| crystal | functional | remark | reaction energy (each species adsorbed separately) [eV] |
|---|---|---|---|
| breakdown of CH3C(CH2)NC(CH3)N already adsorbed on copper (111) into CH3C(CH2)N* and CH3CN* | r2SCAN+rVV10//rev-vdW-DF2 | not checked against measurements | 0.59 |